SiH2I2* → SiHI2* + H* on the Si-terminated tetragonal MoSi2(112) surface; harmonic transition-state theory on rev-vdW-DF2 (remark: this method missed its lab check on barriers); 200 °C forward rate constant, log10(k/s⁻¹): 10.6; 300 °C forward rate constant, log10(k/s⁻¹): 11.0; 400 °C forward rate constant, log10(k/s⁻¹): 11.2; log10 of the site-normalized backward rate constant in s⁻¹ at unit coverages, 300 °C: 0.5; log10 of the reaction probability per gas-surface collision at 300 °C: -0.7
a-InGaZnO4 cooled at a rate of 3 × 10¹² K/s, Ga atom (bonded to 4 O; 3.04 Å from the defect) at interstitial H (charge +1; as a hydroxyl; nearest metals Ga at 2.3 Å, Ga at 2.4 Å, In at 2.6 Å, Ga at 3.0 Å and Ga at 3.0 Å); HSE06 on r²SCAN geometries (remark: such values missed their lab check; a learned potential made the glass); quadrupole interaction constant C_Q of the ⁷¹Ga nucleus: -16.4 MHz
removal of one bromine atom from an isolated RuClBr3 molecule to leave RuClBr2; ωB97M-V//ωB97X-D3(BJ) (remark: not checked against measurements); D_0: 1.84 eV
interstitial Zn atom in amorphous hydrogenated silicon carbonitride, a-SiCN:H, containing 21 at.% H, most stable site in each amorphous cell, cell-averaged; DD-PBE0 on r²SCAN geometries (remark: not checked against measurements; the glass is a bond-switching model; the guest binds to a flaw of the glass in some cells); (+2/0) charge transition level above the VBM: 1.48 eV
Pb2ZrTiO6 (lead zirconate titanate 50/50) (R3m), Na-for-Pb substitution, 3a site, CN = 9 (O), d_avg = 2.77 Å; DD-RSH-CAM (remark: this charge state isn't settled); nearest-neighbour Na–O distance, charge state +3: 2.47 Å; displacement of Na from the lattice site in charge state +3: 0.16 Å; nearest-neighbour Na–O distance, charge state +2: 2.37 Å; displacement of Na from the lattice site in charge state +2: 0.46 Å; nearest-neighbour Na–O distance, charge state -1: 2.43 Å; displacement of Na from the lattice site in charge state -1: 0.05 Å
SiHCl3 adsorbed on α-cristobalite SiO2(101) with 2.4 OSiMe3 and 2.4 OH per nm², coverage 0.61 per nm², intact; r²SCAN+rVV10 (remark: one of several forms of this termination); surface distortion energy: 0.02 eV; adsorbate preparation energy: 0.00 eV; interaction energy (E_int) of the distorted fragments, adsorbate and surface: -0.40 eV; ΔEc,nl on adsorption (nonlocal dispersion term): -0.31 eV; ΔZPE of adsorption: 0.01 eV; maximum harmonic frequency of the adsorbate: 2317 cm⁻¹
the reaction Ru(OH)F4* → RuF4* + OH* on Ru(0001); optB88-vdW//rev-vdW-DF2 (remark: the same calculation in rev-vdW-DF2 missed its lab check); activation barrier relative to the adsorbed reactant: 0.38 eV
the reaction acac* + NH3* → Hacac* + NH2* on Rh(211), Hacac: acetylacetone (enol), acac: acetylacetonate; harmonic transition-state theory on rev-vdW-DF2 (remark: this method missed its lab check on barriers); log10 of the site-normalized backward rate constant in s⁻¹ at unit coverages, 300 °C: 4.7
gas-phase abstraction WH2Cp2 + H → WHCp2 + H2; ωB97M-V//ωB97X-D3(BJ); Eckart κ(T) for the highest transition state at T = 100 °C: 1; Eckart κ(T) for the highest transition state at T = 200 °C: 1; Eckart κ(T) for the highest transition state at T = 300 °C: 1; Eckart κ(T) for the highest transition state at T = 400 °C: 1
gas-phase electron–InHFCl collision process yielding the InHCl⁺ fragment ion, a neutral F atom and 2 free electrons; B2GP-PLYP-D3(BJ)//ωB97X-D3(BJ) (remark: not checked against measurements); minimum energy thermochemically required for the reaction at 0 K: 12.12 eV
amorphous In-Ga-Zn-O (In:Ga:Zn = 4:2:3), O atom (bonded to 2 In and 1 Ga; to 2 In and 2 Ga without the defect; 2.04 Å from the defect) at an O vacancy (charge +2; the missing O was bonded to 2 In, 1 Ga and 1 Zn; nearest metals Zn at 2.0 Å, In at 2.3 Å, In at 2.4 Å, Ga at 2.5 Å and Ga at 2.7 Å); LAK on r²SCAN geometries (remark: such values missed their lab check; a learned potential made the glass); ¹⁷O quadrupole coupling constant (C_Q): 4.73 MHz
periodic bulk crystal of Al2O3 (R-3c), etch reaction 1/2 Al2O3(s) + 3 HCl(g) + 2 PMe3(g) → AlCl3(PMe3)2(g) + 1.5 H2O(g); rev-vdW-DF2//r²SCAN+rVV10 (remark: only r2SCAN+rVV10 has a lab check's verdict); overall reaction energy per atom removed: -0.92 eV
gaseous BH(NEt2), name: (diethylamido)hydridoboron; r²SCAN-D4//ωB97X-D3(BJ) (remark: not checked against measurements); IP_vert: 7.50 eV; adiabatic IP: 6.19 eV
Au (gold) (Fm-3m), Bi_Au at the unstable stacking fault along the 1/6[11-2] slip path on (111); PBEsol on r²SCAN geometries (remark: not checked against measurements); ΔE_seg (site adjacent to the fault plane, nearest position, negative = segregation favored): -0.175 eV
unpassivated W(110) surface, reaction RuO4 → RuO3* + O* (dissociative adsorption), periodic surface cell, 1.13 nm²; rev-vdW-DF2//r²SCAN+rVV10 (remark: r2SCAN+rVV10 missed its lab check on barriers; a higher saddle may lie on the way; a lower path may exist; a structure isn't fully relaxed; other bonds change too; the path was followed in a higher electronic state; the saddle covers only a later part of the step); transition state energy with respect to the isolated reactants: -7.78 eV; reverse barrier: 0.92 eV
amorphous oxide of In and Zn in the atomic ratio 1:1, O atom (neighbours Zn at 2.02 Å (which has 3 O), Zn at 2.03 Å (5 O), In at 2.06 Å (5 O), In at 2.15 Å (5 O); 2.67 Å from the defect) at an O vacancy (charge 0; the missing O was bonded to 3 In and 1 Zn; nearest metals Zn at 1.8 Å, In at 2.0 Å, In at 2.5 Å, In at 2.7 Å and Zn at 2.8 Å); r²SCAN ΔSCF (remark: not checked against measurements; a learned potential made the glass); O 1s chemical shift in binding energy, referenced to the average of all O sites in the defect-free film: 0.23 eV